Formula & Space group & System & Functional & Result \\
\hline
triclinic ZnCd$_2$Al$_2$S$_6$ & P1 & on the lattice of ZnCd2Al2Se6 & DFT (r2SCAN) & mean distance to the nearest neighbour 2.342 Å; mean distance from the S site to its first shell of neighbours 2.462 Å \\
monoclinic HfZr$_2$C$_2$ & C2/m & - & DFT (r2SCAN) & lattice constant a 5.751 Å; lattice constant b 9.904 Å; lattice constant c 3.317 Å; density 8.283 g/cm³; mean distance to the nearest neighbour 2.283 Å; mean distance from C to its 6 nearest neighbours 2.317 Å \\